First-principles data

When Ir₅Ni₂ (space group I4/mmm) (under an applied pressure of 2 GPa) is calculated with PBEsol, the density of states within about 0.2 eV of the Fermi level is 1.161 states/eV per atom.

We ran r2SCAN on Ge3Si2C (space group P3m1) (+1% biaxial strain in the (10-10) plane) and found that its volume is 18 Å³/atom.

We ran PBEsol+SOC on MnCo2Al5 (space group I4/mmm) and found that its density of states within about 0.2 eV of the Fermi level is 0.424 states/eV per atom, its largest spin moment on one atom is 2.117 μB and its largest orbital moment on one atom, in size is 0.011 μB.

When Ag₄TiGeSe₂Te₄ (space group Cm) is calculated with PET-MAD-S 1.6 (machine-learned potential), the volume is 29 Å³/atom.

When W3NbSi8 (space group Cmmm) is calculated with MACE-MPA-0 (machine-learned potential), the shear modulus (Hill average) is 179.0 GPa, the Young's modulus (Hill average) is 441.0 GPa, the Poisson's ratio (Hill average) is 0.232, the longitudinal speed of sound in a polycrystal is 7.656 km/s, the transverse speed of sound in a polycrystal is 4.524 km/s and the elastic Debye temperature is 622.8 K.

When Sb2Ga2SSe5 (space group P-3m1) (+1% uniaxial strain along [11-20], other dimensions held) is calculated with rev-vdW-DF2, the theoretical band gap is 0.0 eV.

Measurements on CBrN (Pmmn) find a formation enthalpy of 33.58 kcal/mol (298 K). When CBrN (space group Imm2) is calculated with rVV10, the formation energy is 0.3 eV/atom.

When Ni₂CuTi₅ (space group Imm2) (constrained to the Ni₂CuAl₅ lattice) is calculated with HSE03, the theoretical band gap is 0.0 eV.